First-principles data

Within r2SCAN meta-GGA, an ordered alloy with N on 1 of 16 Si sites in Si [Fd-3m] (neutral Si15N cell of symmetry R3m, in tension along [111], other stresses relaxed) (remark: run without spin, though a magnetic state lies lower at the highest stress; the cell distorts with no load, and only one orientation of that was followed) is found to have a distance between the Si-Si neighbours that the load stretches most (at 12.5% tensile strain) of 2.598 Å, a distance between the Si-Si neighbours that the load stretches most (at 15% tensile strain) of 2.676 Å, a distance between the Si-Si neighbours that the load stretches most (at 17.5% tensile strain) of 2.781 Å and a distance between the Si-Si neighbours that the load stretches most (at 20% tensile strain) of 2.911 Å.